Task: estimate the r²SCAN result for Cu7Ag in Fm-3m, cubic.
Answer: atomic volume 12 A^3/atom

Q: What does r²SCAN give for Hf5MnZn4 in P4/mmm, tetragonal?
A: The magnetic moment per atom is 0.0 μ_B/atom.

Task: estimate the r²SCAN result for spinel AgIn5S8.
Answer: high-frequency dielectric constant ε∞ (r2SCAN) 7.01

Q: What does Ziman's formula (on r2SCAN's electron-phonon coupling, with PBEsol's spin-orbit correction) give for Ta4AlC3 in P63/mmc, hexagonal?
A: The r2SCAN phonon-limited temperature coefficient of resistivity α at 300 K with any correction for spin-orbit coupling is 0.410 % per K.

Task: estimate the r²SCAN result for Fe3Co in P4/mmm, tetragonal.
Answer: incompressibility 198 GPa

Task: estimate the r2SCAN+rVV10 result for the (10-14) surface of Pd3Ge4 in R-3m.
Answer: work function Φ 4.6 eV

Q: What does HSE give for ZnHfN2 in P3m1, trigonal?
A: The calculated lowest direct bandgap is 3.78 eV.

Task: estimate the HSE result for Mg2Ge2AsP3 in C2, monoclinic.
Answer: magnetic moment per atom 0.0 μ_B/atom

Task: estimate the r2SCANh result for BiTaO4 in Pnna.
Answer: εs 54
When BiTaO4 (phase not stated) is measured, the static permittivity is 43.5 (ceramic, microwave frequency).

Q: What does HSE give for TlAg(SeO4)2 in C2/m, monoclinic (remark: without LO-TO splitting)?
A: The ω_max(Γ) is 974 cm-1.

Task: estimate the r²SCAN result for PrZnSn in P63/mmc (remark: 4f moments left out).
Answer: magnetic moment per atom 0.0 μ_B/atom

Q: What does strained cells' levels (r2SCAN, without spin-orbit coupling) give for ZnInAsS in R3m (temperature: 600, bands: hse06, carriers: holes, doping: 19)?
A: The deformation potential constant for holes is 3.6 eV.

Task: estimate the r²SCAN result for ScRhH3 in Cmcm, orthorhombic.
Answer: theoretical density 5.77 g/cm^3, energy above the convex hull of competing phases -75 meV atom⁻¹, E_coh per atom 3.92 eV per atom and total density of states (TDOS) at EF 0.12 per eV per atom

Task: estimate the AMSET without the carriers' screening of phonons (r2SCAN's bands fitted to HSE06's, with spin-orbit coupling) result for chalcopyrite CdGeP2 in I-42d.
Answer: relative contribution of polar optical phonons to hole scattering in the pure crystal at 900 K 91 %, ratio of the maximum p-type power factor along the best axis to the worst-axis power factor at the same carrier concentration (AMSET, 900 K) 1.0, maximum p-type power factor along the best axis at 900 K from AMSET 40.6 μW/(cm K²), AMSET electrical conductivity at 900 K for a hole concentration of 10¹⁹ cm⁻³ 51 S/cm and μh (p = 10¹⁹ cm⁻³, 900 K, AMSET) 32 cm²/(V s)

Q: What does r²SCAN give for the (100) surface of Hf4ON in P21/c, monoclinic?
A: The surface energy σ is 1.8 J/m².

Task: estimate the GGA-PBEsol result for Sc6SbSe5 in C2/m, monoclinic.
Answer: shear modulus 44 GPa and Young's modulus E 112 GPa

Task: estimate the r2SCAN+rVV10 result for the (0001) surface of Cs2PtF6 in P-3m1, trigonal.
Answer: surface energy σ 0.2 J/m²

Task: estimate the PET-MAD result for Zn3BeTe4 in I-42m, tetragonal (temperature: 1200).
Answer: thermal expansion anisotropy (α_max − α_min along the cell axes) from 300 K to 1200 K in MD with a universal potential 0.3 ppm/K

Task: estimate the GGA-PBEsol result for TiTa in P4/nmm, tetragonal.
Answer: shear modulus 45 GPa and Young's modulus E 122 GPa

Task: estimate the strained cells' stresses (r2SCAN) result for Cu2ZnSiTe2S2 in C2, monoclinic.
Answer: P-wave modulus M as provided to AMSET 112 GPa

Q: What does the RPA on the bulk modulus (on r2SCAN's orbitals) give for RuAsTe in P21/c?
A: The RPA bulk modulus is 135 GPa.

Task: estimate the HSE06+D3 result for ZnBeTe2 in I-42d, tetragonal.
Answer: calculated VBM–CBM gap 2.7 eV

Task: estimate the r²SCAN result for the (20-1) surface of Cu6Sn5 in C2/c.
Answer: surface energy σ 0.8 J/m²

Task: estimate the r²SCAN result for Ba8Nb7O24 in P3m1, trigonal.
Answer: theoretical density 6.27 g/cm^3, energy above the convex hull of competing phases 32 meV atom⁻¹, E_coh per atom 6.46 eV per atom and total density of states (TDOS) at EF 0.13 per eV per atom

Task: estimate the r²SCAN result for Sc2GaSn3 in Amm2, orthorhombic.
Answer: theoretical density 6.43 g/cm^3, energy above the convex hull of competing phases 48 meV atom⁻¹, E_coh per atom 3.91 eV per atom and total density of states (TDOS) at EF 0.53 per eV per atom

Q: What does Boltzmann equation in r2SCAN give for barite (BaSO4)?
A: The relative coherence contribution to the lattice thermal conductivity at 300 K (BTE, r2SCAN) is 38.29 %, the ratio of largest to smallest principal lattice thermal conductivity at 300 K from the phonon Boltzmann equation at the r²SCAN level is 1.18, the lowest directional κL at 300 K (r2SCAN, phonon BTE) is 0.79 W m⁻¹ K⁻¹, the mean relative spectral width of the phonon modes at 300 K from Boltzmann transport theory at the r²SCAN level is 7.57 % and the directionally averaged lattice contribution to the thermal conductivity at 300 K (DFT, r2SCAN) is 0.80 W m⁻¹ K⁻¹.
In the lab, it shows a thermal conductivity of 1.33 W/(m K) (barite, polycrystal, 298 K).

Task: estimate the r²SCAN result for Sc3Co2Ge3 in Cmcm, orthorhombic.
Answer: formation energy per atom -0.7 eV per atom

Task: estimate the HSE result for Al2Sn2S5 in Pna21.
Answer: calculated VBM–CBM gap 2.4 eV

Task: estimate the Boltzmann equation in r2SCAN+U result for Cu5O2(AsO4)2 in P-1 (remark: without scattering by spins).
Answer: lattice thermal conductivity anisotropy κ_max/κ_min at 300 K (r2SCAN+U, BTE) 2.70, smallest principal value of the r2SCAN+U lattice thermal conductivity tensor at 300 K 1.53 W m⁻¹ K⁻¹ and average lattice thermal conductivity at 300 K from the Boltzmann transport equation with r2SCAN+U 2.77 W m⁻¹ K⁻¹

Q: What does r²SCAN give for BaPd2In3 in P6/mmm, hexagonal (spin-orbit: if heavy)?
A: The ω_log (r2SCAN, with any SOC correction) is 7.0 meV, the clean-limit λL (r2SCAN, SOC-corrected where applicable) is 46 nm, the intrinsic coherence length ξ0 (r²SCAN, SOC-corrected where applicable) is 168 nm, the spread of the SC gap Δ(k) over the FS (r2SCAN, incl. any SOC correction) is 77 % and the electron–phonon coupling constant times mean square phonon energy (r2SCAN, including any spin–orbit correction) is 62 meV².

Q: What does r²SCAN give for CaAg3Ga2 in Cmmm, orthorhombic?
A: The formation energy per atom is -0.3 eV per atom.

Q: What does r²SCAN give for the (101) surface of WCoB in Pnma (no spin)?
A: The surface energy σ is 4.0 J/m².